Calculated properties

Li1 Pt3 Sn2 (No. 191), pair: Li Sn by PET-MAD scaled to r2SCAN, in a cluster expansion on structures that the potential relaxed and DFT didn't -> order–disorder Tc (MLIP cluster expansion, rescaled to DFT) 1538 K, T for full site disorder (MLIP-based CE, DFT-scaled) 1555 K, antisite fraction at 1000 K (MLIP cluster expansion scaled to DFT) 0.7 %, ordering energy from an MLIP-based cluster expansion, scaled to DFT 45 meV per atom
Cu2 Si2 Y1 (No. 139), pair: Cu Si by PET-MAD scaled to r2SCAN, in a cluster expansion on structures that the potential relaxed and DFT didn't -> order–disorder Tc (MLIP cluster expansion, rescaled to DFT) 3870 K, antisite fraction at 1000 K (MLIP cluster expansion scaled to DFT) 0.0 %, ordering energy from an MLIP-based cluster expansion, scaled to DFT 251 meV per atom